Computed values

Calculations on the (201) face of niobium carbide Nb4C3 (Cmmm, #65) with DFT (r2SCAN) (remark: on (201), next to Nb) yield a barrier to splitting gaseous NH3 in r2SCAN of 0.04 eV, a barrier to splitting adsorbed NH3 in r2SCAN of 0.99 eV, a transition-state energy for splitting NH3 in r2SCAN of 0.04 eV and an energy of NH3's fragments side by side in r2SCAN of -1.56 eV.